K2S2 (space group Cmce, orthorhombic) / r2SCAN+rVV10 / volume: 30.8 Å³/atom
HgZr4N3 (space group P63/mmc), (10-11) surface / r2SCAN / surface energy: 1.79 J/m2
UPt7Hg2 (space group C2/m, monoclinic) / r2SCAN / density: 19.35 g/cm³ / energy above competing phases: 39 meV/atom / cohesive energy: 5.00 eV/atom / states at Fermi level: 0.43 per eV per atom
Ba6Mg19In4 (space group F-43m, cubic) / r2SCAN / shear modulus: 21 GPa / Young's modulus: 50 GPa
Cr2TiN2H (space group P-3m1, trigonal) / r2SCAN / shear modulus: 116 GPa / Young's modulus: 282 GPa
Gd2Fe2I (space group P63/mmc), face: (0 0 1) / a learned potential, on slabs that it relaxed and DFT didn't / mean surface energy of the equilibrium shape, from slabs that a learned potential relaxed and DFT didn't: 0.89 J/m² / share of the equilibrium shape on its main form of face, from slabs that a learned potential relaxed and DFT didn't: 50 % / flatness of the equilibrium shape, from slabs that a learned potential relaxed and DFT didn't: 2.24 / elongation of the equilibrium shape, from slabs that a learned potential relaxed and DFT didn't: 1 / sphericity of the equilibrium shape, from slabs that a learned potential relaxed and DFT didn't: 0.83 / share of the equilibrium shape on {001}, from slabs that a learned potential relaxed and DFT didn't: 50 %
BaPtSe2 (space group Cmcm, orthorhombic) / r2SCAN+rVV10 / shear modulus: 18 GPa / Young's modulus: 46 GPa
Th4Ge3Bi (space group I4/mmm), (100) surface / RPBE / adsorption energy of N by RPBE: -0.82 eV
Cu4Te (space group P-3, trigonal), (0001) surface plane / r2SCAN / work function: 4.69 eV
CrTi23O48 (space group Pmmm, orthorhombic) / r2SCAN+U / density: 4.26 g/cm³ / energy above competing phases: 15 meV/atom
Mg2MnGeO6 (space group R3, rhombohedral) / r2SCAN+U / shear modulus: 106 GPa / Young's modulus: 267 GPa
K2MgSn (space group Cmcm), (100) surface / r2SCAN / surface energy: 0.29 J/m2
Ba2IrPtSi2 (space group P21, monoclinic) / r2SCAN / energy of formation: -0.92 eV/atom
Fe4Ni5Al10 (space group R-3m), neutral Fe vacancy / r2SCAN / change of the net moment by a vacancy: 0.76 μB
Ba2ZrNbO6 (space group R-3) / r2SCAN / energy of formation: -3.26 eV/atom
Ra3GaN3 (space group P4/mmm, tetragonal), (001) surface plane / r2SCAN / surface energy: 0.67 J/m2
Ta2Au2Al2C (space group P-3m1), (0001) surface / r2SCAN (remark: on (0001), next to Au) / energy of H2O's fragments side by side in r2SCAN: 1.27 eV
La4Pt6O19 (space group I23, cubic) / r2SCAN / energy to give off O2: 1.58 eV per molecule / mass that the first step gives off as O2: 2.9 %
chalcopyrite ZnSiP2 / r2SCAN+rVV10 / calculated band gap: 1.49 eV; vs expt.: band gap 2.07 eV (chalcopyrite, pseudodirect)
Y2MgHfS6 (space group P21/c, monoclinic), (010) surface plane / r2SCAN / surface energy: 0.79 J/m2
HfTi2N3 (space group I4/mmm, tetragonal), (110) surface plane / r2SCAN / work function: 2.42 eV
MgNiH3 (space group Pm-3m), (110) surface / r2SCAN / adsorption energy of H by r2SCAN: -0.23 eV
BaRu2Al9 (space group P6/mmm) / r2SCAN / spin polarisation of the current, negative for the minority spin: 0.00 % / lowest plasma frequency of any direction: 3.07 eV / highest plasma frequency of any direction: 4.56 eV / resistivity times mean free path: 20.1 10⁻¹⁶ Ω m² / resistivity times mean free path, along the best axis: 13.5 10⁻¹⁶ Ω m² / resistivity times mean free path, along the worst axis: 26.7 10⁻¹⁶ Ω m²
W3TeS5 (space group Cmc21, orthorhombic) / r2SCAN+rVV10 / density: 7.92 g/cm³ / energy above competing phases: 21 meV/atom / cohesive energy: 5.55 eV/atom